Simulation summary

Q: What does DFT (PBEsol) give for the band of the skeletal bend at C bonded to three C and N (mixed with the rock of CH3 bonded to C; the 2nd highest in wavenumber of 3 such; one mode per cell) at the reacting site before the step O-SiH2(NHtBu)* + H2O → O-SiH2(OH)* + tBuNH2 (earlier: SiH2(NHtBu)2 binds at O-H and loses NHtBu as tBuNH2) on amorphous InGaZnO4 with 6.9 OH per nm² (1.2 nm² cell) (remark: not checked against measurements; one small patch, and a learned potential made the glass; rough, from few k-points)?
A: The infrared intensity (per cell, summed over both in-plane directions) is 5.8 km/mol.

Q: What does rev-vdW-DF2 give for the reaction Al(Me-amd)(C2H5)* → Al(Me-amd)* + C2H5* on Al/Cu-terminated η2-CuAl(001) (axes b < c < a) (Me-amd: N,N'-dimethylacetamidinate) (remark: a much lower path may exist)?
A: The Al-C distance in the transition state (breaking bond) is 2.90 Å, the magnitude of the transition state's imaginary frequency (rigid slab) is 55 cm-1, the net Bader charge on the adsorbate in the transition state is 0.18 e and the zero-point correction to the forward barrier is -0.04 eV.

Task: estimate the r²SCAN with a full core hole result for a random O atom in a-In–Ga–Zn–O with cation ratio In:Ga:Zn = 3:1:2 (defect-free) (remark: such values missed their lab check; a learned potential made the glass).
Answer: onset of the O K-edge absorption (where the cross-section reaches 0.25 Mb, with 1 eV broadening, calibrated to ZnO's measured peak, mean over the 5 sites where it's bonded to 2 In and 1 Zn) 531.27 eV, onset of the O K-edge absorption (where the cross-section reaches 0.25 Mb, with 1 eV broadening, calibrated to ZnO's measured peak, mean over the 4 sites where it's bonded to 2 In and 2 Zn) 531.60 eV, onset of the O K-edge absorption (where the cross-section reaches 0.25 Mb, with 1 eV broadening, calibrated to ZnO's measured peak, mean over the 5 sites where it's bonded to 3 In) 531.33 eV, onset of the O K-edge absorption (where the cross-section reaches 0.25 Mb, with 1 eV broadening, calibrated to ZnO's measured peak, mean over the 3 sites where it's bonded to 3 In and 1 Ga) 531.60 eV, onset of the O K-edge absorption (where the cross-section reaches 0.25 Mb, with 1 eV broadening, calibrated to ZnO's measured peak, mean over the 11 sites where it's bonded to 3 In and 1 Zn) 531.74 eV and onset of the O K-edge absorption (where the cross-section reaches 0.25 Mb, with 1 eV broadening, calibrated to ZnO's measured peak, mean over the 7 sites where it's bonded to 1 In, 1 Ga and 1 Zn) 531.97 eV

Q: What does r²SCAN molecular dynamics give for one impact of a neutral 25 eV Kr atom on Si(100)-(2×1), with one F on each dimer atom (incident along the normal, aimed at a point 0.1 Å from the highest Si atom, on a line that passes 0.59 Å from F 1.5 Å above the top and 0.10 Å from Si at the top, slab at 0 K, depths below the host's highest atom, negative above it) (remark: one trajectory, not a mean)?
A: The gain in potential energy (at 1.3 fs) is -0.01 eV, the gain in potential energy (at 9.8 fs) is 0.13 eV, the gain in potential energy (at 18.5 fs) is 1.54 eV, the gain in potential energy (at 27.9 fs) is 5.66 eV, the gain in potential energy (at 40.4 fs) is 2.61 eV and the gain in potential energy (at 54.2 fs) is 4.83 eV.